Simulation summary

formula, case, method, remark, result
"Pca2₁ ZrO₂ with 6.25% Mg on cation sites, compensated by vacancies on 3.12% of O sites", "ε_biax = 0%, (111) film, one Zr₃₀Mg₂O₆₂ SQS, monodomain, axes: 1 long, 3 along P (P = 0 in fluorite)", DFT (r2SCAN), not checked against measurements, e33 piezoelectric coefficient -0.53 C/m2; e31 piezoelectric coefficient -0.20 C/m2; e32 piezoelectric coefficient -1.51 C/m2; e15 piezoelectric coefficient 0.01 C/m2; e24 piezoelectric coefficient 0.88 C/m2
In-O bond breaking by HCl(aq) in In₂O₃ modeled as an In(OH)F(H₂O)-OIn(OH)₂(H₂O) cluster, "pathway with the new ligand coordinating to the metal first, 3 additional explicit waters, preformed etchant complex at 1 mol/L", r²SCAN-D4/SMD//B3LYP-D4, "this method missed its lab check; the metal has fewer neighbors than in many solids, so may react far more easily than its film; the metal may hold too few waters; ωB97M-V's barriers on metals are below measured ones; forms with a further bridge, which can be much lower, were left out", "effective activation Gibbs energy at 25 °C (maximum rise above the lowest preceding minimum, reactants included) 44.7 kJ/mol; log10 of the per-bond transition state theory rate in s⁻¹ at 25 °C with 1 M preformed etchant complex 5.0"
dissociation of adsorbed AlBr into adsorbed Al and Br on Mo(110), -, harmonic transition-state theory on optB88-vdW//rev-vdW-DF2, the same calculation in rev-vdW-DF2 missed its lab check on barriers; an earlier saddle may be higher; the saddle is mainly another motion than the bond's breaking, "base-10 logarithm of the forward reaction rate constant in s⁻¹ at 200 °C 11.4; base-10 logarithm of the forward reaction rate constant in s⁻¹ at 300 °C 11.5; base-10 logarithm of the forward reaction rate constant in s⁻¹ at 400 °C 11.6; log10 of the reverse rate constant in s⁻¹ at 300 °C, per site at unit coverages 7.7; log10 of the reaction probability per incident gas molecule at 300 °C 0.0"
bare Pt(111) surface, "reaction [C5H14NSi]* + Hf(NMe2)4 → NMe2* + [C5H14NSi]Hf(NMe2)3* (Hf(NMe2)4 = tetrakis(dimethylamido)hafnium) at a full inhibitor layer of (dimethylamino)trimethylsilane (bound by SiMe3(NMe2) → SiC5H14N* + ½ H2; 1.8 per nm²), slab cell with a surface area of 1.67 nm²", optB88-vdW//r²SCAN+rVV10, not checked against measurements, "transition-state energy relative to the separated reactants 0.75 eV; activation barrier from the adsorbed state 1.70 eV; ΔE, separated reactants → adsorbed products 0.15 eV"